* Au8AgSn2 (space group C2/m): GGA-PBEsol shortest Ag–X distance (X in the first shell) 2.893 Å, maximum first-shell Ag–neighbour separation r_max 2.937 Å
* AgCu2S2O10 (space group C2/m, #12): r²SCAN (remark: doubtful: a label or description may not fit the structure that was computed) shortest Ag–X distance (X in the first shell) 2.206 Å, maximum first-shell Ag–neighbour separation r_max 2.206 Å
* Ag2Cu3CoSn2 (space group Pm, #6): r²SCAN shortest Ag–X distance (X in the first shell) 2.653 Å, maximum first-shell Ag–neighbour separation r_max 3.156 Å
* Ag9Cu (space group C2/m, #12): r²SCAN shortest Ag–X distance (X in the first shell) 2.771 Å, maximum first-shell Ag–neighbour separation r_max 3.018 Å
* silver tetrachloroaurate (space group C2/m, #12): HSE06+D3 shortest Ag–X distance (X in the first shell) 2.629 Å, maximum first-shell Ag–neighbour separation r_max 2.696 Å
* Ag2ZnSiO4 (space group Pc): r²SCAN shortest Ag–X distance (X in the first shell) 2.325 Å, maximum first-shell Ag–neighbour separation r_max 2.528 Å
* C12H8AgN5O3 (space group C2, #5): HSE06+D3 shortest Ag–X distance (X in the first shell) 2.206 Å, maximum first-shell Ag–neighbour separation r_max 2.206 Å
* Li2AgAsSeS3 (space group Cm): HSE06 shortest Ag–X distance (X in the first shell) 2.592 Å, maximum first-shell Ag–neighbour separation r_max 2.690 Å
* YAgSe2 (space group C2/m, #12): r²SCAN shortest Ag–X distance (X in the first shell) 2.622 Å, maximum first-shell Ag–neighbour separation r_max 2.972 Å